First-principles data

PBEsol predicts that Ti4AuZn (P4/mmm) (on the lattice of Ti4NiZn) has a c-axis resistivity scaling figure of merit (ρ_0λ) of 19.04 10⁻¹⁶ Ω m².
EAM (force field) predicts that FeAu3 (I4/mmm) has a modulus of rigidity (Hill average) of 44.79 GPa, a modulus of elasticity (Hill average) of 124.1 GPa, an elastic stiffness coefficient c11 of 217.5 GPa, an elastic stiffness coefficient c12 of 164.9 GPa, an elastic stiffness coefficient c13 of 163.9 GPa and an elastic stiffness coefficient c33 of 211.3 GPa.
HSE06 predicts that γ′-Pt₃Al (-3.6% biaxial strain in the (001) plane) (remark: without LO-TO splitting) has a top zone-centre optical mode of 248 1/cm.
rVV10 gives HfMoS₃Te (P3m1, trigonal) (+0.8% biaxial strain in the (0001) plane) a DOS within ~0.2 eV of E_F of 0.364 states/eV per atom, an E_strained − E_unstrained of 1.684 meV per atom and a mean biaxial stress (tension positive) of 1.481 GPa.
rigid-ion Morse (force field) predicts that Mg3ZnO4 (C2/m) (at 1.5 GPa) has a mean atomic volume of 9.3 Å³ per atom.
PBEsol gives NaN₃ (P4/mmm, tetragonal) a formation energy from the elements of -0.09 eV per atom. In experiments on NaN3 (R-3m), the formation enthalpy is 21.7 kJ/mol (298.15 K).
r2SCAN gives Sn₇C (Pm, monoclinic) (+3.6% shear strain between [001] and [010]) (remark: without LO-TO splitting) a top zone-centre optical mode of 523 1/cm.
PBEsol predicts that GdGa₃O₆ (R3, rhombohedral) (+1.2% uniaxial strain along [0001]) has an a-axis lattice constant of 5.200 angstrom, a lattice parameter c of 13.84 angstrom, a crystal density of 7.109 g/cm^3, an average nearest-neighbour interatomic distance of 1.972 angstrom, a minimum first-shell coordination distance d_min of O of 1.925 angstrom and a d_max from O to its first coordination shell of 2.199 angstrom.